We ran optPBE-vdW on neutral aluminum on the iron site (14-fold site) in Fe4CoAl in P4/mmm (24-atom supercell, referenced to the pure elements) (remark: doubtful: it includes the strain energy of another functional's geometry) and found that its energy of formation is -0.26 eV.

When a neutral vacant oxygen site in antiperovskite Rb3AuO in Pm-3m (40-atom supercell, referenced to the pure elements) is calculated with r²SCAN+D3(BJ) (remark: doubtful), the energy of formation is 2.87 eV.

When neutral indium on the rhodium site in RhIn2 in I4/mcm (supercell size: 24 atoms, chemical potential limit: Rh-rich) is calculated with HSE06 (remark: doubtful: it includes the strain energy of another functional's geometry), the energy of formation is 3.18 eV.

When the neutral indium self-interstitial in In3Se2S2 in R3m (28-atom supercell, referenced to the pure elements) is calculated with vdW-DF2 (remark: doubtful: it includes the strain energy of another functional's geometry), the energy of formation is 0.08 eV.

When a neutral vacant potassium site (6-fold site) in K2SnSeTe in P-1 (30-atom supercell, referenced to the pure elements) is calculated with PBEsol+D3(BJ) (remark: doubtful: it includes the strain energy of another functional's geometry), the energy of formation is 2.57 eV.

When neutral tellurium on the selenium site (site 2 of 3) in ordered GeS0.125Se0.375Te0.5 in Pm (32-atom supercell, referenced to the pure elements) is calculated with r²SCAN+rVV10, the energy of formation is 0.35 eV.

We ran PBEsol on a neutral vacant platinum site (next to 10 Ag and 2 Pt) in Pt2Ag3 in P2/m (supercell size: 40 atoms, chemical potential limit: Ag-rich) and found that its energy of formation is 1.04 eV.

When a neutral Ni-on-Co antisite (next to 7 Co, 1 Mo, 1 Ni and 3 Ta) in Ta2MoCo8Ni in P3m1 (36-atom cell, from the pure elements) is calculated with r2SCAN (remark: doubtful: it includes the strain energy of another functional's geometry), the energy of formation is -0.14 eV.

When neutral interstitial hydrogen in GaAl6As7 in I-4m2 (28-atom supercell, referenced to the pure elements) is calculated with PBEsol+D3(BJ) (remark: doubtful: it includes the strain energy of another functional's geometry), the energy of formation is 1.49 eV.

When a neutral vacant gallium site (site 1 of 4) in ordered In0.2Ga0.8P0.4Sb0.6 in R3m (30-atom supercell, referenced to the pure elements) is calculated with PET-MAD-S 1.6 (machine-learned potential), the energy of formation is 2.22 eV.

We ran PET-OMat-S+D3(BJ) (machine-learned potential) on a neutral Ba vacancy in Ba4SrAu2O8 in I4/mmm (60-atom cell, from the pure elements) and found that its energy of formation is 4.94 eV.

We ran HSE06 on neutral interstitial helium in Ag3GeS4 in I-42m (32-atom supercell, referenced to the pure elements) (remark: doubtful: it includes the strain energy of another functional's geometry) and found that its energy of formation is 0.68 eV.

We ran PBEsol on a neutral Mg vacancy (next to 5 Au and 8 Mg) in Mg3ZrAu2 in Pmc21 (24-atom cell, from the pure elements) and found that its energy of formation is 0.91 eV.

We ran r2SCAN on the neutral strontium self-interstitial in Sr2NiH5 in I4mm (32-atom supercell, referenced to the pure elements) (remark: doubtful: the cells may be in different spin or electronic states, so their differences needn't come from the stated change) and found that its energy of formation is 2.26 eV.

When a neutral Au vacancy in ZrAuCu4 in F-43m (24-atom cell, from the pure elements) is calculated with r²SCAN+SOC, the energy of formation is 2.79 eV.

We ran SevenNet-0 (machine-learned potential) on a neutral Sn vacancy (site 2 of 4) in AuCu3Sn4 in P-3m1 (48-atom cell, from the pure elements) and found that its energy of formation is 1.22 eV.